compound, space group, case, functional, result, lab value
CaHf15O31, P1, -, r2SCAN, crystallographic density Dx 9.88 g/cm³; energy relative to competing phases 75 meV atom⁻¹; energy of cohesion 7.66 eV atom⁻¹, -
Ca2InCl5, No. 14, -, r²SCAN+rVV10, crystallographic density Dx 3.14 g/cm³; energy relative to competing phases 3 meV atom⁻¹; energy of cohesion 4.04 eV atom⁻¹, -
Ba2LaBiO6, No. 12, -, r²SCAN+rVV10, crystallographic density Dx 7.08 g/cm³; energy relative to competing phases -66 meV atom⁻¹; energy of cohesion 5.50 eV atom⁻¹, -
NiRh2, No. 71, -, r2SCAN, crystallographic density Dx 11.40 g/cm³; energy relative to competing phases 42 meV atom⁻¹; energy of cohesion 5.14 eV atom⁻¹; Fermi-level density of states 1.39 per eV per atom, -
LiNi2Cu3, No. 166, -, r²SCAN+rVV10, crystallographic density Dx 8.02 g/cm³; energy relative to competing phases 30 meV atom⁻¹; energy of cohesion 3.95 eV atom⁻¹; Fermi-level density of states 0.48 per eV per atom, -
K2MgCl4, No. 139, -, r2SCAN, crystallographic density Dx 2.13 g/cm³; energy relative to competing phases 10 meV atom⁻¹; energy of cohesion 3.45 eV atom⁻¹, -
indium titanate, No. 62, -, r2SCAN, crystallographic density Dx 6.23 g/cm³; energy relative to competing phases 0 meV atom⁻¹; energy of cohesion 5.36 eV atom⁻¹, "density 6280 kg/m³, or 6.28 g/cm³"
TbIrPb, P-62m, -, r2SCAN, crystallographic density Dx 14.04 g/cm³; Fermi-level density of states 0.51 per eV per atom, -
ordered In0.75Al0.25Sb, No. 215, -, r²SCAN+rVV10, crystallographic density Dx 5.37 g/cm³; energy relative to competing phases 6 meV atom⁻¹; energy of cohesion 3.06 eV atom⁻¹, -
titanium carbosilicide MAX phase, -, -, PBEsol, crystallographic density Dx 4.61 g/cm³; energy relative to competing phases -24 meV atom⁻¹; Fermi-level density of states 0.35 per eV per atom, density 4.51 g/cm³
spinel CuZr2S4, -, -, r2SCAN, crystallographic density Dx 4.41 g/cm³; energy relative to competing phases -1 meV atom⁻¹; energy of cohesion 5.42 eV atom⁻¹; Fermi-level density of states 0.40 per eV per atom, -
cinnabar (HgS), P3221, -, r²SCAN+D4, crystallographic density Dx 7.92 g/cm³; energy relative to competing phases -152 meV atom⁻¹, "density 8.18 g/cm³ (cinnabar, typical value for natural mineral)"
ordered Hg0.25Zn0.75Se, No. 31, -, r2SCAN, crystallographic density Dx 6.10 g/cm³; energy relative to competing phases 12 meV atom⁻¹; energy of cohesion 2.56 eV atom⁻¹, -
TlCa2Cl5, No. 14, -, r²SCAN+rVV10, crystallographic density Dx 3.88 g/cm³; energy relative to competing phases -2 meV atom⁻¹; energy of cohesion 4.08 eV atom⁻¹, -
Ti7RuAl24, P4/mmm, -, r2SCAN, crystallographic density Dx 3.64 g/cm³; energy relative to competing phases 29 meV atom⁻¹; energy of cohesion 4.35 eV atom⁻¹; Fermi-level density of states 0.38 per eV per atom, -
Ag3BiSe3, P-31m, -, r²SCAN+rVV10, crystallographic density Dx 7.61 g/cm³; energy relative to competing phases 64 meV atom⁻¹; energy of cohesion 3.06 eV atom⁻¹, -
Ag16ZnGa6B8PoS32, No. 82, -, r2SCAN, crystallographic density Dx 4.79 g/cm³; energy relative to competing phases 42 meV atom⁻¹; energy of cohesion 3.72 eV atom⁻¹, -
TiTaN3, No. 62, -, HSE06, crystallographic density Dx 9.46 g/cm³; energy relative to competing phases 211 meV atom⁻¹, -
TaSb7F40, No. 2, -, rev-vdW-DF2, crystallographic density Dx 4.21 g/cm³; energy relative to competing phases 11 meV atom⁻¹, -
Zr8F, No. 164, without spin polarization, r2SCAN, crystallographic density Dx 6.44 g/cm³; energy of cohesion 5.64 eV atom⁻¹; Fermi-level density of states 0.692 per eV per atom, -
La17CrSn6O36, No. 1, -, r2SCAN, crystallographic density Dx 5.96 g/cm³; energy relative to competing phases 134 meV atom⁻¹; energy of cohesion 6.26 eV atom⁻¹, -
Ag2GeTeS2, No. 44, -, r²SCAN+rVV10, crystallographic density Dx 5.35 g/cm³; energy relative to competing phases 37 meV atom⁻¹; energy of cohesion 3.38 eV atom⁻¹, -
PbCd16Zn15Se32, No. 119, -, HSEsol, crystallographic density Dx 5.63 g/cm³; energy relative to competing phases 27 meV atom⁻¹, -
Pd4AuIn, No. 12, -, r²SCAN+rVV10, crystallographic density Dx 12.92 g/cm³; energy relative to competing phases 17 meV atom⁻¹; energy of cohesion 4.40 eV atom⁻¹; Fermi-level density of states 0.38 per eV per atom, -
VMo7(P2O7)8, No. 2, -, r²SCAN+U, crystallographic density Dx 3.41 g/cm³; energy relative to competing phases 4 meV atom⁻¹, -
RuGe2, No. 12, -, r2SCAN, crystallographic density Dx 8.76 g/cm³; energy relative to competing phases 46 meV atom⁻¹; energy of cohesion 4.91 eV atom⁻¹; Fermi-level density of states 0.16 per eV per atom, -
Hf4Zr3N8, No. 12, -, r2SCAN, crystallographic density Dx 9.83 g/cm³; energy relative to competing phases 32 meV atom⁻¹; energy of cohesion 7.28 eV atom⁻¹; Fermi-level density of states 0.21 per eV per atom, -
Ru2VGa, Fm-3m, -, r2SCAN, crystallographic density Dx 10.06 g/cm³; energy relative to competing phases -145 meV atom⁻¹; energy of cohesion 5.58 eV atom⁻¹; Fermi-level density of states 0.13 per eV per atom, -
TiW3, No. 71, -, r2SCAN, crystallographic density Dx 15.71 g/cm³; energy relative to competing phases 23 meV atom⁻¹; energy of cohesion 7.20 eV atom⁻¹; Fermi-level density of states 0.74 per eV per atom, -
Li2ZnSnTe4, No. 121, -, r²SCAN+rVV10, crystallographic density Dx 4.81 g/cm³; energy relative to competing phases 17 meV atom⁻¹; energy of cohesion 2.93 eV atom⁻¹, -
Sc2Hf2N3, No. 12, -, r2SCAN, crystallographic density Dx 8.78 g/cm³; energy relative to competing phases 65 meV atom⁻¹; energy of cohesion 6.84 eV atom⁻¹; Fermi-level density of states 0.28 per eV per atom, -
CaCd3O4, Cmmm, -, r2SCAN, crystallographic density Dx 6.95 g/cm³; energy relative to competing phases 3 meV atom⁻¹; energy of cohesion 3.84 eV atom⁻¹, -